substrate-free HfO2 film with a thickness of 8 cation layers, cut parallel to the (011) plane of the polar Pca21 crystal, polar axis c, with 1 × (OH⁻ added on the positive face and H⁺ added on the negative face) per 37 Å² cell / HSE06 on r2SCAN+rVV10 geometries (remark: not checked against measurements; sensitive to the arrangement of H; the k-mesh can miss a band edge) / ionisation energy EI on the P+ side: 7.73 eV / ionization energy of the negative polar surface: 6.23 eV / χ (P⁺ surface): 2.80 eV / electron affinity (EA) on the face with negative polarisation charge: 1.31 eV / theoretical energy gap (counting any surface states): 4.92 eV
free-standing ZrO2 slab (parent phase: antipolar orthorhombic Pbca, orientation: (100), cation layers: 6), indexed on a 10.1 × 5.3 × 5.1 Å cell, at -3% biaxial strain, bare / r2SCAN+rVV10 (remark: not checked against measurements; the k-mesh can miss a band edge) / ionisation potential averaged over the two faces: 7.67 eV / Eea averaged over the two sides: 3.74 eV / theoretical energy gap (counting any surface states): 3.94 eV
a free-standing (100) film of 6 cation layers cut from monoclinic (P21/c) Hf0.5Zr0.5O2, Hf and Zr in alternate planes, with 1 × (3 O replaced by 2 N) on each face per 27 Å² cell / one-shot HSE06 on r2SCAN+rVV10 orbitals and geometries (remark: this method missed its lab check; the k-mesh can miss a band edge) / bulk-referenced ionization potential (average of the two surfaces): 6.68 eV